RuPt₂CuAl₂ (space group P-4m2), neutral Al vacancy (site 2 of 2), 24-atom cell, chemical potentials of the pure elements | HSE06 (remark: doubtful: it includes the strain energy of another functional's geometry) | energy of formation: 3.71 eV
(0001)-oriented TaRh₃ surface (space group P6₃/mmc), 11.0 Å slab | PBEsol | work function Φ: 5.02 eV
(100)-oriented FeCoPd₂ surface (space group I4/mmm), 7.5 Å slab | HSE06 (remark: doubtful: the cells may be in different spin or electronic states, so their differences needn't come from the stated change) | work function Φ: 4.40 eV
Cu₂ZnSnO₄ (space group C2/m), neutral Zn vacancy, 32-atom cell, chemical potentials of the pure elements | HSE06 (remark: doubtful: it includes the strain energy of another functional's geometry) | energy of formation: 4.59 eV
Ag₂SnSbTe₄ (space group P2/m), Mn at the Sb position, 1 in every 4 substituted | SevenNet-0 (machine-learned potential) | substitution energy: 0.11 eV
(111)-oriented L12 titanium trialuminide surface, 4.6 Å slab | r2SCAN | specific surface energy: 1.37 J m-2
Cs₂PSe₅ (space group P-1), Si at the P position, 1 in every 4 substituted | PBEsol | calculated width of the largest electronic gap close to E_F: 1.240 eV | calculated highest occupied to lowest unoccupied eigenvalue gap: 0.000 eV
(10-10)-oriented Sc₂SiTe surface (space group R-3m), 6.8 Å slab | r2SCAN | mean nearest-neighbor separation: 2.692 Å | extent of the slab's atomic coordinates along the surface normal: 6.500 Å | minimum atomic pair distance r_min: 2.503 Å
Hg₂Zn₃Se₃Te₂ (space group Cm), In at the Zn position (site 1 of 3), 1 in every 9 substituted | r2SCAN+rVV10 (remark: doubtful: it includes the strain energy of another functional's geometry) | substitution energy: 1.06 eV
Zr₅Ge₃N (space group P6₃/mcm), P at the N position, 1 in every 4 substituted | SG4 (remark: doubtful: it includes the strain energy of another functional's geometry) | substitution energy: 1.42 eV
NiPd₃Si₄ (space group I4mm) | PBEsol | electronic density of states near the Fermi level (within about 0.4 eV): 0.279 states/eV per atom | highest zone-center phonon frequency of the computed cell: 372.4 cm^-1 | enthalpy of mixing ΔH_mix from the Pmmn end members NiSi and PdSi: 30.04 meV per atom
Pb₅SnTe₆ (space group P2/m), Sb at the Te position (site 2 of 4), 1 in every 12 substituted | HSE06 | calculated width of the largest electronic gap close to E_F: 0.597 eV | calculated highest occupied to lowest unoccupied eigenvalue gap: 0.000 eV
(001)-oriented CaZnP surface (space group C2/m), 6.3 Å slab | PBEsol | VBM depth below vacuum: 3.05 eV
MoCoNi2Si5 (space group I-4m2), (100) surface, 7.5 Å film | HISS | calculated E_gap: 0.00 eV
TiNbTa8Mo2 (space group P-1) | BLYP | electronic density of states near the Fermi level (within about 0.4 eV): 1.138 states/eV per atom
VSn (space group I4/mmm), (110) surface, 9.0 Å film | PBEsol | electronic density of states near the Fermi level (within about 0.2 eV): 0.950 states/eV per atom
(010)-oriented MnFe₂Ni₃ surface (space group Amm2), 5.2 Å slab | PBEsol | mean nearest-neighbor separation: 2.425 Å | extent of the slab's atomic coordinates along the surface normal: 3.812 Å | minimum atomic pair distance r_min: 2.366 Å
Sr₂CoAuN (space group P4/mmm), Ga at the Au position, 1 in every 6 substituted | PBEsol | electronic density of states near the Fermi level (within about 0.4 eV): 0.466 states/eV per atom
Ba₆In₂O (space group P2₁/c) | HISS | electronic density of states near the Fermi level (within about 0.4 eV): 0.843 states/eV per atom
Zn₄Hg₄TeSSe₆ (space group Pm) | LDA (remark: doubtful: it includes the strain energy of another functional's geometry) | enthalpy of mixing ΔH_mix from the R3m end members Zn₂Hg₂SSe₃ and Zn₂Hg₂TeSe₃: 2.052 meV per atom
Na₂TlSbI₆ (space group R3), Mg at the Na position (site 1 of 2), 1 in every 8 substituted | r2SCAN | substitution energy: 1.37 eV
(001)-oriented ScAu₈Ga₂ surface (space group C2/m), 19.4 Å slab | PBEsol | specific surface energy: 0.94 J m-2
(010)-oriented VCoGe surface (space group Pnma), 3.6 Å slab | HSE06 | electronic density of states near the Fermi level (within about 0.2 eV): 0.607 states/eV per atom
Sr₂Pt₄Al₃Si (space group C222), neutral interstitial Si, 30 atoms per supercell | r2SCAN | electronic density of states near the Fermi level (within about 0.4 eV): 0.417 states/eV per atom